First-principles data

We ran r2SCAN meta-GGA on an O atom (bonded to 1 Ga and 3 Zn; 3.16 Å from the defect) at interstitial H (charge +1; as a hydroxyl; nearest metals Zn at 2.5 Å, Zn at 2.5 Å, Zn at 2.5 Å, Zn at 2.9 Å and Ga at 2.9 Å) in amorphous Ga-Zn-O with Ga:Zn = 1:2 (remark: not checked against measurements; a learned potential made the glass; without the cell's charged background, about 0.2 eV higher per unit of positive charge; with the core hole its sign may differ) and found that its initial-state O 1s binding energy relative to the average for oxygen in the defect-free film is 0.95 eV and its O 1s binding energy shift in the initial-state approximation, relative to the same atom without the defect is 0.04 eV.